DFT results

formula & symmetry & system & theory & remark & result & experiment \\
\hline
Cd$_2$HgSSe$_2$ & P3m1, trigonal & (11$\bar{2}$0) surface, 4.3 Å film & HISS & - & calculated direct gap E$_g$,dir 2.834 eV & - \\
KNa$_2$P & Fm$\bar{3}$m, cubic & (110) surface, 7.6 Å film & HSE12s & - & calculated direct gap E$_g$,dir 0.568 eV & - \\
Nb$_2$Mo$_2$O$_{11}$ & R$\bar{3}$m, rhombohedral & 2D sheet, 1 layer & optB86b-vdW & - & calculated direct gap E$_g$,dir 2.379 eV & - \\
WMoSSe$_3$ & Pm, monoclinic & 2D sheet, 2 layers & LDA & - & calculated direct gap E$_g$,dir 1.206 eV & - \\
ZnGaSnSb$_3$ & Imm2, orthorhombic & - & HSE06 & doubtful & calculated direct gap E$_g$,dir 0.307 eV & - \\
HgGa$_2$Se$_2$ & - & (010)-oriented slab, about 9 Å thick ({11-20} on the underlying hexagonal axes) & sX-LDA & - & calculated direct gap E$_g$,dir 1.002 eV & - \\
wurtzite-derived BeSiN$_2$ & - & (010) surface, 14.4 Å film & HSE12s & - & calculated direct gap E$_g$,dir 5.136 eV & - \\
SrH$_2$S$_2$ & P$\bar{3}$m1, trigonal & - & HSEsol & - & calculated direct gap E$_g$,dir 4.637 eV; direction-averaged hole mass m$_h$ (harmonic mean) 0.851 mₑ & - \\
BaSI & C2/m, monoclinic & (010) surface, 12.7 Å film & HSE06 & - & calculated direct gap E$_g$,dir 2.665 eV & - \\
Zr$_2$NiS$_4$ & Cm, monoclinic & - & HSE06 & - & calculated direct gap E$_g$,dir 0.801 eV & - \\
RbBaHgBi & F$\bar{4}$3m, cubic & - & HSE03 & - & calculated direct gap E$_g$,dir 1.273 eV; direction-averaged hole mass m$_h$ (harmonic mean) 0.402 mₑ & - \\
LiC$_2$HO$_2$ & P$\bar{1}$, triclinic & (010) surface, 14.1 Å film & HSE12 & - & calculated direct gap E$_g$,dir 5.212 eV & - \\
RbLi2AcBi2 & P-3m1 & (11-20) surface, 7.3 Å film & HSE03 & - & calculated direct gap E$_g$,dir 0.840 eV & - \\
PtS$_2$Cl$_2$ & C2/m, monoclinic & 2D sheet, 2 layers & evGW0@r2SCAN & - & calculated direct gap E$_g$,dir 2.120 eV & - \\
Na$_3$ScBr$_6$ & P$\bar{3}$1c, trigonal & (0001) surface, 19.4 Å film & HSE06 & - & calculated direct gap E$_g$,dir 4.570 eV & - \\
CuHgSI & Pna2$_1$, orthorhombic & (100) surface, 10.6 Å film & HSEsol & - & calculated direct gap E$_g$,dir 2.173 eV & - \\
Ca3N2 & R-3c & - & PBEsol & - & calculated direct gap E$_g$,dir 1.004 eV & Ca3N2 (α, anti-bixbyite, Ia-3): band gap = 1.55 eV \\
Cd5SSeTe3 & R3m & (11-20) surface, 4.4 Å film & HSE06 & - & calculated direct gap E$_g$,dir 2.803 eV & - \\
BeGeN$_2$ & - & (110)-oriented slab, about 7 Å thick (on the ordered crystal's own axes) & HSE06 & - & calculated direct gap E$_g$,dir 3.085 eV & - \\
Zr$_2$TiS$_3$Se$_3$ & Cm, monoclinic & 2D sheet, 2 layers & r2SCAN+rVV10+SOC & - & calculated direct gap E$_g$,dir 0.430 eV & - \\
Sr$_2$In$_2$O$_5$ & C2/m, monoclinic & - & GW (G0W0 from PBE) & - & calculated direct gap E$_g$,dir 3.193 eV & - \\
SnGeSe2 & P21/c & - & HISS & - & calculated direct gap E$_g$,dir 1.749 eV; direction-averaged hole mass m$_h$ (harmonic mean) 0.357 mₑ & - \\
ordered GeSe$_{0.5}$Te$_{0.5}$ & R3m, rhombohedral & - & HSE06 & - & calculated direct gap E$_g$,dir 1.459 eV & - \\
Zn$_2$SiF$_8$ & C2/m, monoclinic & (001) surface, 8.5 Å film & HSE06 & - & calculated direct gap E$_g$,dir 7.278 eV & - \\
YbAl2Ge2 & P-3m1 & (0001) surface, 6.7 Å film & HSE06 & doubtful & calculated direct gap E$_g$,dir 1.300 eV & - \\
CaPb$_4$S$_5$ & Immm, orthorhombic & (001) surface, 10.4 Å film & HSE06 & - & calculated direct gap E$_g$,dir 1.321 eV & - \\
KTiPSe$_5$ & C2/m, monoclinic & - & HISS & - & calculated direct gap E$_g$,dir 2.316 eV & - \\
Cd$_6$SSe$_5$ & P31m, trigonal & - & HSE12s & - & calculated direct gap E$_g$,dir 1.719 eV & - \\
Ra$_2$TeH$_2$ & I4/mmm, tetragonal & (101) surface, 4.2 Å film & HSEsol & - & calculated direct gap E$_g$,dir 2.679 eV & - \\
NaAcTe$_2$ & - & (11$\bar{2}$0)-oriented slab, about 9 Å thick ({110} on the underlying cubic axes), with Sb for the outermost Ac & HSE06 & - & calculated direct gap E$_g$,dir 1.786 eV & - \\
BaPdO3 & C2/m & (010) surface, 5.6 Å film & PBEsol & - & calculated direct gap E$_g$,dir 1.551 eV & - \\
Ga2NP & Cm & (010) surface, 8.8 Å film & PBEsol & - & calculated direct gap E$_g$,dir 0.551 eV & - \\